Task: estimate the DFT (PBEsol) result for GaMoMn$_{2}$ [Fm-3m].
Answer: crystallographic density D$_{x}$ 9.26 g cm⁻³ and total DOS at the Fermi energy 0.85 per eV per atom

Q: What does r2SCAN+rVV10 give for Co$_{2}$Cs$_{3}$O$_{5}$ [Ama2]?
A: The net magnetization is 0.10 μB per atom.

Q: What does DFT (r2SCAN) give for AlOs2O6 [P21/m]?
A: The calculated energy gap is 0.00 eV.

Task: estimate the DFT (r2SCAN) result for NaBaGdWO₆ [F-43m].
Answer: heat of formation -2.88 eV/atom

Task: estimate the DFT (PBE) result for Ir$_{6}$TaHf [P4/mmm].
Answer: volume 15.3 Å3/atom

Task: estimate the DFT-LDA result for Zr$_{3}$CuS$_{6}$ [R-3] (compare: mixture).
Answer: volume in the local-density approximation 18.67 Å3/atom and LDA formation energy -1.461 eV/atom

Q: What does DFT (r2SCAN) give for NiRbGeO$_{4}$ [P2$_{1}$/m]?
A: The volume is 13.6 Å3/atom.

Q: What does DFT (r2SCAN) give for V$_{7}$MgO$_{8}$ [C2/m]?
A: The volume is 9.7 Å3/atom.

Q: What does r2SCAN+rVV10 give for NiKSe$_{2}$ [R-3m]?
A: The heat of formation is -0.66 eV/atom.

Q: What does DFT (r2SCAN) give for PdBa$_{2}$TeO$_{6}$ [I4/m]?
A: The heat of formation is -1.92 eV/atom.

Task: estimate the DFT (PBEsol) result for RhThGe [I4$_{1}$md].
Answer: heat of formation -0.91 eV/atom

Q: What does a fit to the RPA's screening (on r2SCAN's bands) give for HfS$_{2}$ [P6$_{3}$mc]?
A: The range-separation parameter is 1.29 Å⁻¹.

Task: estimate the r2SCAN+rVV10 result for BeRbPS$_{4}$ [I-4].
Answer: heat of formation -0.94 eV/atom

Q: What does DFT (PBE) give for Ge$_{5}$B$_{2}$O$_{7}$Te$_{6}$ [P1]?
A: The volume is 39.3 Å3/atom.

Task: estimate the DFT (PBE) result for AgMgTb [P-62m].
Answer: crystallographic density D$_{x}$ 6.76 g cm⁻³, formation energy with respect to competing phases -39 meV per atom and total DOS at the Fermi energy 0.81 per eV per atom

Task: estimate the RPBE against the same mixture result for Mo2Te3Se [R3m] (compare: mixture).
Answer: RPBE formation energy with respect to the mixture of competing phases 6 meV per atom